{"formula": "SnWS₂Te₂", "sg": "P3m1, trigonal", "xc": "rVV10", "volume [A^3/atom]": 25.9}